The reaction Si2H6(g) → Si2H5* + H* (dissociative adsorption) at the two atoms of one dimer (bare Si and bare Si) on clean Si(001)-2×1, with one Ge atom just under the site (2.36 nm² cell) was studied in r²SCAN+rVV10 (remark: this method missed its lab check on barriers), where its surface reaction barrier from the adsorbed reactant, E_act equals 0.16 eV, its transition-state energy relative to the separated reactants equals -0.48 eV, its reverse activation energy equals 2.09 eV and its overall activation energy, largest rise from any state to a later one equals 0.16 eV.
Within r²SCAN molecular dynamics, one impact of a neutral 35 eV Ar atom on (2×1)-reconstructed silicon (100) surface with one fluorine atom bonded to each dimer atom (incident along the normal, aimed at a point 0.1 Å from the highest Si atom, on a line that passes 0.59 Å from F 1.5 Å above the top and 0.10 Å from Si at the top, slab at 0 K, depths below the host's highest atom, negative above it) (remark: one trajectory, not a mean) is found to have a potential energy change at 1 fs of -0.01 eV, a potential energy change at 6 fs of 0.13 eV, a potential energy change at 11 fs of 1.83 eV, a potential energy change at 16.4 fs of 9.75 eV, a potential energy change at 19 fs of 11.51 eV and a potential energy change at 23.9 fs of 5.22 eV.
The reaction O-[C3H9Si]* + Hf(NMe2)4 → O-Hf(NMe2)3* + [C3H9Si]NMe2 (Hf(NMe2)4 = tetrakis(dimethylamido)hafnium) at a full inhibitor layer of (dimethylamino)trimethylsilane (bound by SiMe3(NMe2) + H* → SiC3H9* + C2H7N; 3.0 per nm²), less one molecule per cell, on hydroxylated m-ZrO2(-111) surface (4.5 bridging OH/nm²) (surface cell area 1.33 nm², p = 10 Pa) was studied in transition-state theory on HSE06-D3(BJ)//r²SCAN+rVV10 (remark: not checked against measurements; from a constrained structure, not a true saddle; the separated products may be too high; with estimated vibrations), where its base-10 logarithm of the per-site net rate in s⁻¹ at 150 °C, assuming no competing reactions equals -17.1, its base-10 logarithm of the per-site net rate in s⁻¹ at 250 °C, assuming no competing reactions equals -15.0 and its base-10 logarithm of the per-site net rate in s⁻¹ at 350 °C, assuming no competing reactions equals -13.6.
one Ne atom on free-standing monolayer h-BN with a six-atom hole (one ring) whose 6 rim atoms each carry one H was studied in r²SCAN+rVV10 (remark: r2SCAN+rVV10 missed its lab check on the few such cases measured), where its permeation transition-state energy relative to the gas phase equals 0.68 eV, its E_ads (physisorption, negative = bound) equals -0.064 eV and its energy difference between the permeation transition state and the physisorbed state equals 0.74 eV.
Within LAK on r²SCAN geometries, an O atom (bonded to 1 In and 3 Zn; 3.98 Å from the defect) at an O vacancy holding two H (charge +2; as one H on metal and a hydroxyl; the missing O was bonded to 2 Ga and 1 Zn; nearest metals Ga at 1.7 Å, Ga at 1.9 Å, In at 4.0 Å, Ga at 4.0 Å and Zn at 4.2 Å) in low-density a-InGaZnO4 (ρ = 5.24 g/cm³) (remark: such values missed their lab check; a learned potential made the glass) is found to have an oxygen-17 quadrupolar coupling C_Q of -1.72 MHz.
Within r²SCAN+rVV10, β-Si3N4(0001) with 6.0 OH and 6.0 NH per nm², after replacing 2.0 OH per nm² by F (1.50 nm² cell) (remark: the starting surface has a lower form) is found to have a mean Bader charge before modification of surface Si bonded to 1 F of the added atoms of 3.25 e, a mean Bader charge of surface Si bonded to 1 added F, after modification of 3.26 e, a dbb(Si–N), mean over intact back bonds, before modification, surface Si bonded to 1 added F of 1.724 angstrom and a mean bond distance from surface Si carrying 1 added F to its back-bonded N neighbours, intact bonds, after modification of 1.714 angstrom.
Within PBEsol ΔSCF on r²SCAN+rVV10 geometries, a Si atom (in C3H8Si; bonded to 3 C, and to O of the surface) of the adsorbed product of the step O-SiMe3* + H → O-SiMe2(CH2)* + H2 (earlier: SiMe3(NMe2) binds at O-H and loses NMe2 as HNMe2) on low-cristobalite SiO2 (101) facet terminated by single silanols at 4.9/nm² (adsorbate coverage of 0.61 per nm²) (remark: its lab check passed, but had no case like this; the product may have lower forms) is found to have a Si 2p3/2 core-level binding energy (CLBE, from the surface's pre-adsorption vacuum level, aligned to one measured peak) of 106.61 eV and an EB(Si 2p3/2) − EB(substrate Si 2p3/2) of -1.79 eV.
P in fcc Cu (at the Σ5 (001) twist GB) (dopant on Cu site, 1.56 dopant atoms/nm²) was studied in r²SCAN + Landauer transport (remark: this method missed its lab check on pure metals' clean boundaries; the solute changed the boundary's structure; may not be converged), where its additional specific resistance due to the solute equals 0.15 fΩ m², its AR equals 0.309 fΩ m², its mean reflection coefficient for electrons equals 25.5 % and its area-normalised Landauer conductance, G/A equals 0.8250 ×10¹⁵ S/m².
Within ωB97X-D3(BJ), gaseous TiCp(OH) (name: (cyclopentadienyl)(hydroxo)titanium) is found to have a minimum center–ligand bond length r(Ti–C) of 2.331 angstrom, a largest Ti–C separation between centre and ligand of 2.396 angstrom, a Ti–O distance of 1.840 angstrom and a ∠(Cp_cent–Ti–O) of 179 degrees.
An O atom (bonded to 4 Zn; 3.09 Å from the defect) at an O vacancy holding one H (charge +1; as H on metal; the missing O was bonded to 2 In and 2 Zn; nearest metals In at 1.9 Å, Zn at 2.5 Å, In at 2.6 Å, Zn at 3.0 Å and Zn at 3.4 Å) in amorphous InGaZnO_x (In/Ga/Zn molar ratio 1/1/2) was studied in DFT (r2SCAN) (remark: not checked against measurements; a learned potential made the glass; without the cell's charged background, about 0.2 eV higher per unit of positive charge; with the core hole its sign may differ), where its ΔEB(O 1s, initial state) with respect to the pristine-film O average equals 0.19 eV and its ΔEB(O 1s, initial state) with respect to the same site in the defect-free cell equals 0.10 eV.
Within rev-vdW-DF2, W_S point defect in 1L Janus WSSe (2H), free-standing (remark: such values missed their lab check) is found to have an acceptor ionization energy (0/-1) of 1.41 eV, a (0/-1) level's depth below the conduction band minimum of 0.33 eV and a vacuum-referenced (0/-1) charge transition level of -4.23 eV.
Within G₀W₀@r²SCAN + r²SCAN relaxation energies, a Cu dopant on a Zr site (Cu(Zr)) in HfO4Zr (space group P-1) (ordered alloy) (remark: less sure for a partly filled d or f shell; the host's gap may be too narrow; not converged with the cell's size; not checked against measurements) is found to have a (+2/+1) level relative to the valence band maximum of 0.43 eV and a (-2/-3) level relative to the valence band maximum of 4.80 eV.
Within DFT (r2SCAN), C2/m β-Ga2O3 with 8.33% Ce-for-Ga substitution (3.2×10²¹ dopants per cm³) (r2SCAN cell dimensions of the dopant-free crystal, periodic neutral dopants on 6-coordinate sites with O ligands, spin-orbit effects excluded) (remark: not checked against measurements; dopant states pin the Fermi level, so the carrier count is an estimate) is found to have a total magnetization per dopant atom of 0.87 μB, a spin magnetic moment at the Ce site of 0.78 μB and a magnetic moment on the ligands of Ce of -0.03 μB.
Within harmonic transition-state theory on RPBE//rev-vdW-DF2, BHOH* → BOH* + H* on Ru(0001) is found to have a log10 of the backward rate constant in site⁻¹ s⁻¹ at 300 °C and unit coverages of 11.1.
Si-C bond breaking by acid hydrolysis (H3O⁺, aqueous) in the Si(OH)2F-CH3 cluster model of a low-dielectric-constant organosilicate (3 additional explicit H₂O, etchant at 1 mol L⁻¹, associative reaction path) was studied in DLPNO-CCSD(T)/CBS//B3LYP-D4 plus ωB97M-V/SMD solvation (remark: this method missed its lab check; the change with temperature is unreliable; probably too high, as the hydronium must stay beside the bond), where its log10(k_Eyring/s⁻¹) per bond at 80 °C with 1 mol/L etchant equals -18.8 and its log10(k_Eyring/s⁻¹) per bond at 160 °C with 1 mol/L etchant equals -14.9.
vacancy-compensated Bi-doped Pca2₁ Hf0.5Zr0.5O2, Bi on 12.5% of cation sites and vacancies on 3.12% of O sites (zero pressure, one Hf14Zr14Bi4O62 SQS) was studied in hybrid DFT (HSE06) (remark: not checked against measurements), where its average high-frequency dielectric constant ε∞ equals 4.69.
The band of the antisymmetric C-H stretch of CH3 bonded to Si (6 modes per cell) at the reacting site after the step O-H* + SiMe3Cl → O-SiMe3* + HCl on (0001)-oriented α-Al2O3 with a hydroxylated surface (15.3 bridging OH sites/nm²) (simulation cell of 1.4 nm²) was studied in DFT (PBEsol) (remark: not checked against measurements; the product may have lower forms; rough, from few k-points), where its absolute IR intensity A per cell (E ∥ surface, both directions summed) equals 50 km/mol.
Within r²SCAN-D4//rev-vdW-DF2, gaseous GaI3 in the saturated vapor over solid Ga2I6 (molecular solid crystallizing in P21/c, primitive cell containing 2 formula units) (remark: the same calculation in rev-vdW-DF2 missed its lab check on differences between like compounds; melting and decomposition are ignored) is found to have a vapor mole fraction yi at P_sat = 1 Torr of 0.60.
Within B2GP-PLYP-D3(BJ)//ωB97X-D3(BJ), electron-impact dissociative attachment of MoCl2(CO) gas forming MoCl(CO) and Cl⁻ (remark: not checked against measurements; a ground state's spin is unsure) is found to have a 0 K thermochemical limit for the reaction of 0.05 eV.
gas-phase ligand exchange between SnCl4 and Al(C2H5)3 to form Sn(C2H5)Cl3 and Al(C2H5)2Cl was studied in PW6B95-D3(BJ)//ωB97X-D3(BJ) (remark: not checked against measurements), where its activation enthalpy ΔH‡ at 298 K for the singlet pathway from isolated reactants equals -18.3 kJ mol⁻¹.
An O atom (bonded to 2 Al at 1.78 to 1.96 Å and 1 Ga at 1.94 Å; 1.1 Å into the amorphous Al2O3 from the interface at the Ga face (0001) of Al0.25Ga0.75N) in a stack of Al0.25Ga0.75N(0001)–Al2O3 interface structure was studied in HSE06 ΔSCF (remark: atoms' shifts narrowly missed their lab check; one small model of the interface; the glass has partly ordered), where its core-level shift (CLS) of O 1s from its mean binding energy at interior sites of the amorphous Al2O3 equals 0.04 eV.
the isolated neutral Zn–Sr diatomic system (lowest-energy state found, with respect to the isolated atoms) was studied in scalar-relativistic PBE0 (remark: not checked against measurements), where its pair potential V(r) at r = 3.25 Å equals 0.035 eV and its pair potential V(r) at r = 3.5 Å equals -0.058 eV.
Y in place of Hf paired with a vacancy of O at the head-to-tail 90° domain wall on (011) in polar orthorhombic (Pca21) HfO2 (a twin that exchanges b and c, by the operation (a,c,b), charge +1, defect at (0.5, 0, 0.5) and (0.25, -0.25, 0.75) of the non-polar parent's cell, 3-fold O site, one defect per 74 Å² of wall, wall moving with oxygen staying in its cation tetrahedron) was studied in LDA on r²SCAN+rVV10 geometries (remark: not checked against measurements; the periodic cell distorts the wall's potential step; the wall slides freely from some places; only estimated from the clean wall's barrier; uncorrected for its images' field, which can attract the wall), where its overall migration barrier of the domain wall past the defect in the easier direction equals 1.034 eV and its overall energy barrier for the domain wall to pass the defect, harder direction equals 1.158 eV.
an isolated slab with 6 metal-atom layers built from bulk P42/nmc HfO2 in the (110) orientation (H2O adsorbed on both surfaces at 1 per 26 Å² each, indexed to lattice parameters 3.6, 3.6 and 5.2 Å) was studied in r²SCAN+rVV10 (remark: this method missed its lab check; it may have no barrier to the lower form; the bare film was held to its symmetry; only metastable), where its energy of adsorption on the initially bare film, per H2O (negative when energetically favoured) equals -2.173 eV.